Hg1 I1 Li1 Se1 (space group #160) by r2SCAN → E_form -0.85 eV atom⁻¹
Sb3 Sc4 Se1 (space group #221) by TPSS → E_form -1.17 eV atom⁻¹
cesium gold telluride (CsAuTe₃) (space group #15) by vdW-DF-cx (remark: doubtful: it includes the strain energy of another functional's geometry) → E_form -0.38 eV atom⁻¹
Ta2NbAsP2 (space group Amm2) by optB88-vdW (remark: doubtful: it includes the strain energy of another functional's geometry) → E_form -0.80 eV atom⁻¹
intermetallic SrMgZnIn₂ (space group #119) by r²SCAN+D3(BJ) (remark: doubtful: it includes the strain energy of another functional's geometry) → E_form -0.35 eV atom⁻¹
indium bismuth chloride (InBiCl₆) (space group #149) by r²SCAN+D3(BJ) → E_form -1.32 eV atom⁻¹
intermetallic LuNi₄Ga (space group #216) by rMS-RPBEl → E_form -0.42 eV atom⁻¹
Ni4GeSi (space group P4mm) by PBEsol → E_form -0.43 eV atom⁻¹